Computed values

YCo2Ga (R-3m) by r2SCAN meta-GGA -> average volume per atom 18 Å3/atom
Sr2NBr (R-3m) by r2SCAN meta-GGA -> hole effective mass in the ab plane 9.8 m_e, c-axis hole mass mh,c 45 m_e
ordered PdIn0.75Ga0.25 (R3) by r2SCAN meta-GGA -> nearest-neighbour Pd–Ga distance 2.54 Å, nearest-neighbour Pd–In distance 2.72 Å
Ca2Rh2Ga3 (C2/m) by r2SCAN meta-GGA -> ΔEf -0.7 eV atom⁻¹
BaCu2SiSe3S (P1) by r2SCAN+rVV10 -> dE_g/dP 4.7 meV/GPa, computed change in band gap per unit volumetric strain -0.18 eV, computed volume deformation potential of the minimum direct band gap -0.18 eV, modulus of hydrostatic compression 37.7 GPa
La2PdPt3Sn4 (P-4m2) by r2SCAN meta-GGA -> R at λ = 450 nm 35 %, R at λ = 550 nm 50 %, R at λ = 633 nm 52 %, R at λ = 650 nm 52 %
Pd8BiP2 (C2/m) by r2SCAN meta-GGA -> color coordinate L* 78, a* -2, colour coordinate b* 7, C* (CIELAB color) 7
Sr2Mo2N5 (Pmm2) by r2SCAN meta-GGA -> resistivity–mean free path product along the worst axis 41.3 ×10⁻¹⁶ Ω m²
ZrCu (Pnma) by r2SCAN meta-GGA -> principal EFG component Vzz at the Zr site -5.30 ×10²¹ V/m², EFG asymmetry parameter η at the Zr site 0.49, absolute value of the nuclear quadrupole coupling constant of zirconium 22.6 MHz, highest nuclear quadrupole resonance frequency of zirconium 6.49 MHz, principal EFG component Vzz at the Cu site 3.77 ×10²¹ V/m², EFG asymmetry parameter η at the Cu site 0.24
Y2Ru2Ga2C (C2/m) by r2SCAN meta-GGA -> shear modulus μ 54.3 GPa, elastic modulus 141 GPa, Poisson's ratio (μ) 0.29, mass per unit volume 7.11 g/cm3, modulus of hydrostatic compression 113 GPa, elastic anisotropy (universal index) 0.73
La2CuSiN (P21/m) by r2SCAN meta-GGA -> real part of the dielectric function at 633 nm 5.7, imaginary part of the dielectric function at 633 nm 10
SbH4PO4F6 (C2/c) by r2SCAN+rVV10 -> hole effective mass along b 12 m_e, mh* (7° from a) 16 m_e, effective mass of holes at 7° to the ab-plane normal 42 m_e